Computed values

Calculations on monoclinic Ba2Sn3O8 in C2/m, no. 12 with N12 yield an E_form of -2.10 eV atom⁻¹. Calculations on monoclinic Sn6S2SeTe3(010) in C2/m, no. 12 (12.9 Å film) with HISS yield a theoretical minimum vertical band gap of 1.242 eV. With SevenNet-l3i5 (machine-learned potential), we obtain for neutral antisite silicon on the germanium sublattice (Si_Ge) (site 5 of 5) in monoclinic ordered Si0.5Ge2.5N4 in Pm, no. 6 (28-atom cell, from the pure elements) an energy of formation of -2.35 eV. With hybrid DFT (HSE06), we obtain for tetragonal RuRhNi2Cu8 in I4/mmm, no. 139 (remark: doubtful) an E_form of 0.09 eV atom⁻¹. Calculations on Te substituting for S in Se2S in C2 (1 in 18) with rVV10 yield a theoretical widest gap in the density of states around EF of 0.858 eV and a theoretical HOMO-LUMO energy gap ΔEHL of 0.858 eV. Calculations on monoclinic SrV2O6(110) in C2/m, no. 12 (6.7 Å film) with SCAN+rVV10 (remark: doubtful: the cells may differ in a second way, such as a distortion that only some of them made, so their differences needn't come from the stated change) yield a theoretical bandgap energy of 2.95 eV. With DFT (PBEsol), we obtain for a substitutional manganese impurity at the niobium site (Mn_Nb) in cubic NbFe4Rh in F-43m, no. 216 (1 in 4) (remark: doubtful) a lattice parameter a of 6.599 angstrom, a mean distance between the dopant and its 16 nearest neighbours of 2.739 angstrom and a volume change per atom of -1.106 %. Calculations on a sheet of Ta2CrS5Se in Cm (1 layer) with HSE06+D3(BJ) yield a theoretical bandgap energy of 0.00 eV. With DFT (r2SCAN), we obtain for Ru3B in Cmcm a lattice parameter a of 2.798 angstrom, a lattice parameter b of 9.012 angstrom, a lattice parameter c of 7.386 angstrom, a D_calc of 11.20 g/cc, a mean nearest-neighbour (NN) spacing of 2.157 angstrom and a shortest nearest-neighbor distance of 2.155 angstrom. With hybrid DFT (HSE06), we obtain for a neutral cadmium vacancy defect (Vac_Cd) in hexagonal CaCdPH in P63mc, no. 186 (32-atom cell) (remark: doubtful: the moment doesn't fit the electron count, so bands are partly filled on this k-mesh) a theoretical widest gap in the density of states around EF of 1.470 eV, a theoretical HOMO-LUMO energy gap ΔEHL of 0.000 eV, a total spin magnetic moment of the cell of 0.750 Bohr magnetons and a maximum spin magnetic moment on a single atom of 0.271 Bohr magnetons. Calculations on triclinic BaAs2Te2Se6(110) in P-1, no. 2 (13.0 Å film) with hybrid DFT (HSE06) yield an E_vac − E_CBM of 3.75 eV. Calculations on tetragonal LaPd4AlIn in I-4m2, no. 119 with DFT (LDA) yield a near-Fermi-level density of states (DOS, window half-width ≈ 0.4 eV) of 0.439 states/eV per atom.